DFT results

With r2SCAN, we obtain for trigonal GePb2Si (No. 156) a cell volume per atom of 29.8 A^3/atom.
Calculations on tetragonal Au3Bi2Ge (No. 139) with r2SCAN+SOC yield a formation enthalpy of 0.15 eV per atom.